DFT results

PET-OMAD-S (machine-learned potential) run on CaHg2Sb2 [P-3m1] finished: lowest optical phonon at the zone centre (negative if imaginary) = 30.37 cm⁻¹
r2SCAN run on Rb2CdF4 [I4/mmm, tetragonal], biaxially strained by +0.8% in the (001) plane finished: lowest optical phonon at the zone centre (negative if imaginary) = 54.88 cm⁻¹, mean electronic relative permittivity = 2.148, long-wavelength refractive index (mean over directions) = 1.466, birefringence (extraordinary less ordinary index) = -0.002
HSE12 run on PbGa2S2Se2 [Cccm] finished: lowest optical phonon at the zone centre (negative if imaginary) = 13.01 cm⁻¹
PBEsol run on ordered MgS0.25Te0.75 [Cm, monoclinic], biaxially strained by +2% in the (001) plane finished: lowest optical phonon at the zone centre (negative if imaginary) = 40.33 cm⁻¹, mean electronic relative permittivity = 5.417, long-wavelength refractive index (mean over directions) = 2.328
HSE06 run on LaAu2Ga2 [I4/mmm, tetragonal] finished: lowest optical phonon at the zone centre (negative if imaginary) = 23.75 cm⁻¹
r2SCAN run on NaCuZnSnSe4 [I-4] finished: lowest optical phonon at the zone centre (negative if imaginary) = 49.27 cm⁻¹
PBEsol run on lanthanum yttriate [P2_1/m, monoclinic] finished: lowest optical phonon at the zone centre (negative if imaginary) = 95.22 cm⁻¹, mean electronic relative permittivity = 3.823, long-wavelength refractive index (mean over directions) = 1.955
r2SCAN run on BaAg2MoS4 [I222, orthorhombic] (remark: not the ground state) finished: lowest optical phonon at the zone centre (negative if imaginary) = 21.20 cm⁻¹